Calculated properties

[HISS] V_O + 2 H near the a-HfO₂/a-InGaZn₄O₇ interface, 0.6 Å from interface 1 on the amorphous InGaZn₄O₇ side (remark: one site in one model; one charge is only metastable; the glass itself may hold the carrier; the same calculation in HSE06 missed its lab check): Fermi level above the amorphous InGaZn₄O₇ VBM at which charge states +2 and 0 have equal formation energy = 3.93 eV
[TASK] near-interfacial H_i defect in an a-Al₂O₃/a-InGaZn₄O₇ stack, on the a-InGaZn₄O₇ side, 1.7 Å from interface 2, bonds: 1 O at charge +1, 2 Zn at charge -1 (remark: one site in one model; one charge is only metastable; the glass itself may hold the carrier; its depth differs with its charge; the same calculation in HSE06 missed its lab check): Fermi level above the amorphous InGaZn₄O₇ VBM at which charge states +1 and -1 have equal formation energy = 2.47 eV